Computed values

crystal & case & functional & remark & result \\
\hline
BPSG with an atomic ratio B:P:Si = 3:2:14 (modeled as Si₂₈B₆P₄O₇₅) & reaction B-O + H2 → B-H + H-O of one molecule with one B-O bond, at one B–O–Si linkage of 149° chosen for a low-energy product, scissile bond 1.36 Å, 3 O around the attacked B, 1 B and 1 Si around the leaving O & r2SCAN on r2SCAN+rVV10 geometries & the same calculation in r2SCAN+rVV10 missed its lab check on reaction energies; the glass is a bond-switching model; other bonds change too & overall reaction energy from the free gas molecule and guest-free glass to the product (negative if downhill) 0.48 eV \\
pristine Ru(0001) & reaction [C4H10O3P]H* + Hf(NMe2)4 → [C4H10O3P]Hf(NMe2)3* + HNMe2 (Hf(NMe2)4 = tetrakis(dimethylamido)hafnium) at a full inhibitor layer of butylphosphonic acid (bound by BuPO3H2 → PC4H10O3* + ½ H2; 5.7 per nm²), less one molecule per cell,, surface cell area 1.57 nm² & optB88-vdW//r2SCAN+rVV10 & not checked against measurements; a chelated product may be lower; a product has no bond to the surface, and might desorb; the reference layer relaxed to a lower form & reaction energy to the adsorbed products, relative to the separated reactants -1.20 eV \\
amorphous organosilica (SiCOH) with a quarter of its siloxane linkages replaced by Si-CH₂-Si (represented by Si₃₂C₁₆O₄₈H₃₂) & reaction Si-C + NH3 → Si-NH2 + H-C of one molecule with one Si-C bond, one site picked for a low-lying TS, d(Si–C) = 1.88 Å, attacked Si bound to 1 O + 3 C, leaving C to 2 H + 2 Si, ∠Si–C–X = 103°, 112°, 120° & rev-vdW-DF2 on r2SCAN+rVV10 geometries & the same calculation in r2SCAN+rVV10 missed its lab check on reaction energies; the glass is a bond-switching model & overall reaction energy from the free gas molecule and guest-free glass to the product (negative if downhill) -0.32 eV \\
(CH₃)₂NNH₂* → CH₃N(CH₃)NH* + H* on the N-terminated ε-TaN(101̄1) surface & - & RPBE//rev-vdW-DF2 & not checked against measurements & surface reaction energy ΔE, each adsorbate in its own cell -1.14 eV \\
methyl-functionalized amorphous SiO₂ (model of SiOCH) with 2.8 Si-CH₃/nm² and 1.4 OH/nm² & reaction O-H* + Ru(EtCp)(dmpd) → O-Ru(EtCp)* + Hdmpd (Ru(EtCp)(dmpd) = (2,4-dimethylpentadienyl)(ethylcyclopentadienyl)ruthenium), surface cell area 1.45 nm² & ωB97M-V//r2SCAN+rVV10 & not checked against measurements; one patch of a glass that a learned potential made; the slab may have a lower form & reaction energy to the adsorbed products, relative to the separated reactants -0.62 eV; reaction energy to the fully separated products, referenced to the separated reactants 1.09 eV; by-product desorption energy 1.71 eV \\
reaction Mo(acac)3* + H* → Mo(acac)2* + Hacac* on Mo(110) & Hacac: acetylacetone (enol), acac: acetylacetonate & optB88-vdW//rev-vdW-DF2 & this method puts whole depositions too far uphill & surface reaction energy ΔE, each adsorbate in its own cell 0.39 eV \\
Hf(NH₃)Cl₄* dissociation to Hf(NH₂)Cl₄* + H* on the HfN(100) surface exposing both Hf and N & - & optB88-vdW//rev-vdW-DF2 & this method puts whole depositions too far uphill; the program warned about an electronic state & surface reaction energy ΔE, each adsorbate in its own cell -0.68 eV \\
the reaction CH2NC(CH2)N* → CH2CN* + CH2N* on Si-terminated NiSi2(111) & - & RPBE//rev-vdW-DF2 & not checked against measurements & surface reaction energy ΔE, each adsorbate in its own cell 0.06 eV \\
the reaction Rh(C2H4)2(acac)* → Rh(CH3C(O)CHC(CH2)O)(C2H4)2* + H* on Rh(111) & acac: acetylacetonate & r2SCAN+rVV10//rev-vdW-DF2 & this method puts whole depositions too far uphill; the slab's lower magnetic state isn't used & surface reaction energy ΔE, each adsorbate in its own cell -0.42 eV \\
SiBr₃CH₃_ads → SiBr₂CH₃_ads + Br_ads on silicon-terminated tetragonal MoSi₂(112) & - & r2SCAN+rVV10//rev-vdW-DF2 & not checked against measurements & surface reaction energy ΔE, each adsorbate in its own cell -1.52 eV \\
bare α-Al2O3(0001) & etch step F2(g) → F (on 1 Al) + F (on 1 O) (F2 breaking its F-F bond), 1.37 nm² cell & rev-vdW-DF2//r2SCAN+rVV10 & not checked against measurements & reaction energy from separated reactants to product -3.08 eV \\
Si(111) covered by 1 ML F (one per top Si atom) & etch step (*Si)2SiF2 → the surface without it + SiF2(g) (SiF2 leaving; once the site has reacted with 1 F2), 1.15 nm² supercell & HSE06-D3(BJ)//r2SCAN+rVV10 & not checked against measurements; an adsorbed atom starts beneath the surface; other bonds change too & ΔE to the adsorbed final state, prior to desorption 2.32 eV \\